Computed values

Calculations on lithium substituting for hafnium in monoclinic hafnium oxide in P2₁/c, No. 14 (overall spin moment 0 μB when the defect charge is -1, 1 μB when it is -2, metastable arrangement when it is -2) with HSE06 (remark: one charge is never the lowest (negative U); from an extrapolated curve; such values missed their lab check) yield a lattice relaxation energy in charge state -1, starting from the relaxed structure of charge state -2 of 2.91 eV.
Calculations on single hydrogen atom at an oxygen vacancy site in a-InGaZnO₄ with HISS (remark: a learned potential made the glass; not checked against measurements) yield a spread (1σ) over sites in the reaction energy per H of H₂ gas filling the vacancy, with charge 0 empty and +1 filled and the Fermi energy at the CBM of 0.42 eV and a spread (1σ) over sites in the reaction energy per H of H₂ gas filling the vacancy, with charge +2 empty and +1 filled and the Fermi energy at the CBM of 0.47 eV.
With PBEsol, we obtain for a single Cu adatom at an A step (with a square microfacet), with Co in every second site of its edge, of Cu(111) (remark: the added element's arrangement is assumed) a distance to the closest Cu atom at the foot of the step of 2.37 Å, a Bader charge at the step's foot of 0.00 e and an absolute value of the Hirshfeld magnetic moment at the step's foot of 0.01 μB.
With ωB97M-V/SMD//B3LYP-D4, we obtain for the aqueous oxidation of the Si-Si bond of Si(SiH3)F2-SiH3 (a cluster model of silicon) by HOCl (3 further explicit waters, etchant at 1 mol/L, multistep oxidation) (remark: this method missed its lab check; in ωB97M-V/SMD it lies below a neighboring minimum, so is no barrier from that side) a G_rel of the Si–O bond-forming, H-transfer transition state TS1 (25 °C, zero at separated reactants) of 28.3 kJ mol⁻¹.
Calculations on a complex of the hydrogen interstitial and an oxygen vacancy in ordered Hf₀.₅Zr₀.₅O₂ in Pc, No. 7 (polar orthorhombic phase, Hf and Zr in alternate (001) planes, charge -1, on the O site with 2 Hf at 2.13 to 2.25 Å and 2 Zr at 2.13 to 2.26 Å, atom: Zr with 1 H at 2.08 Å and 6 O at 2.13 to 2.26 Å, 2.0 Å from the defect) with r2SCAN ΔSCF (remark: such values missed their lab check, which had only other elements) yield a ΔBE(Zr 3d) vs. defect-free bulk of -1.63 eV, an initial-state Zr 3d binding-energy shift with respect to the pristine crystal of -0.80 eV and a core-hole screening component of the zirconium 3d XPS chemical shift vs. the defect-free crystal of -0.83 eV.
With r2SCAN + Landauer transport, we obtain for the Σ29 (520)[001] symmetric tilt grain boundary in bcc W (remark: this method missed its lab check; may not be converged) an area-specific resistance of 1.47 fΩ m², a R̄ of 55.9 % and a Landauer–Büttiker conductance per unit area of 0.3813 ×10¹⁵ S/m².
Calculations on the titanium interstitial in GaAs (gallium arsenide) (lowest-energy structure taken separately for each charge) with DD-r2SCAN yield an algebraically smallest eigenvalue of P_ij, the elastic dipole tensor, in the +2 charge state with E_F at the valence-band edge (positive if the crystal expands) of 7.2 eV, a second-largest principal value of the elastic dipole tensor P_ij at q = +2 with the Fermi level at the valence band edge (positive sign for expansion) of 7.2 eV and a highest elastic dipole principal value for the defect with charge +2, Fermi level at the top of the valence band (expansion positive) of 8.1 eV.
Calculations on Gd-doped wurtzite GaN with Gd on 16.7% of cation sites ((0001) film, +2% biaxial strain, one Ga₄₀Gd₈N₄₈ SQS, single-domain) with PBEsol (remark: not checked against measurements) yield an elastic modulus C11 of 248 GPa, an elastic modulus C12 of 105 GPa, an elastic modulus C13 of 98 GPa, an elastic modulus C33 of 246 GPa and an elastic modulus C44 of 76 GPa.
With RPBE//rev-vdW-DF2, we obtain for the reaction dmpd* + O* → CH3C(CH2)CHC(CH2)CH2* + OH* on Ru(10-15) (dmpd: 2,4-dimethylpentadienyl) a ΔE‡ from the separately adsorbed reactants of 2.05 eV.
Calculations on AlN (wurtzite), Ca content 16.7% and Si content 16.7% of cation sites ((0001) thin film under +1% biaxial strain, one quasirandom Al₃₂Ca₈Si₈N₄₈ supercell) with r2SCAN+rVV10 yield a mean atomic charge of Al from Bader analysis of 2.49 e, a mean atomic charge of Ca from Bader analysis of 1.43 e, a mean atomic charge of Si from Bader analysis of 3.12 e and a mean atomic charge of N from Bader analysis of -2.42 e.
Calculations on one Ru atom adsorbed on the Ta(110) slab with an applied equibiaxial tensile strain of 1.5% with RPBE (remark: the same calculation in r2SCAN+rVV10 missed its lab check on metal adatoms) yield an atomic adsorption energy with respect to the isolated atom (negative means binding) of -6.420 eV.
With r2SCAN, we obtain for an O atom (bonded to 2 In and 2 Zn; 3.43 Å from the defect) at an O vacancy (charge +2; the missing O was bonded to 2 In, 1 Ga and 1 Zn; nearest metals Zn at 2.1 Å, In at 2.4 Å, Ga at 2.5 Å, In at 2.7 Å and Zn at 3.3 Å) in amorphous In-Ga-Zn oxide (In:Ga:Zn = 3:1:1) (remark: not checked against measurements; a learned potential made the glass; includes a lasting rearrangement of the glass; without the cell's charged background, about 0.2 eV higher per unit of positive charge; with the core hole its sign may differ) an initial-state contribution to the O 1s binding energy shift from the average over O atoms in the defect-free film of -0.21 eV and an O 1s binding energy shift in the initial-state approximation, relative to the same atom without the defect of -0.07 eV.
Calculations on the gas-phase reaction LaMe3 + H2O → LaMe2(OH) + CH4 with r2SCAN-D4//PBE0-D3(BJ) (remark: not checked against measurements) yield a reaction enthalpy at 298 K of -199.6 kJ mol⁻¹.
Calculations on a Zn atom (with a share of the trapped electrons; neighbours O at 2.01 and 2.02 Å; nearest metal In at 2.87 Å; 1.52 Å from the defect) at an O vacancy (charge 0; the missing O was bonded to 2 In, 1 Ga and 1 Zn; nearest metals Zn at 1.5 Å, In at 1.9 Å, Ga at 2.5 Å, In at 2.6 Å and Zn at 3.1 Å) in amorphous In-Ga-Zn-O (In:Ga:Zn = 2:1:2) with LAK ΔSCF on r2SCAN geometries (remark: not checked against measurements; a learned potential made the glass) yield a Zn 2p binding energy relative to the average for zinc in the defect-free film of 0.31 eV.
With r2SCAN, we obtain for a nitrogen-on-silicon antisite defect in beta-silicon nitride (overall spin moment 0 μB when the defect charge is -3, 1 μB when it is -4, metastable arrangement when it is -3) (remark: a lower electronic state was found; one charge is never the lowest (negative U); the same atoms are lower as another defect; an unsure charge correction; from an extrapolated curve; such values missed their lab check) a lattice relaxation energy in charge state -4, starting from the relaxed structure of charge state -3 of 3.43 eV.
With ωB97M-V//r2SCAN+rVV10, we obtain for the reaction O-H* + InMe3 → O-InMe2* + CH4 (first ligand exchange) on alpha-cristobalite SiO₂ (101) surface, single silanol coverage 4.9 /nm² (surface supercell of 1.63 nm²) (remark: r2SCAN+rVV10 missed its lab check on barriers) a forward reaction barrier from the adsorbed state of 0.72 eV, an apparent activation energy (TS relative to the separated reactants) of -0.13 eV, an E_a,rev (from adsorbed products) of 1.89 eV and an effective energy barrier including the desorption step (largest climb from any state to any later state) of 0.72 eV.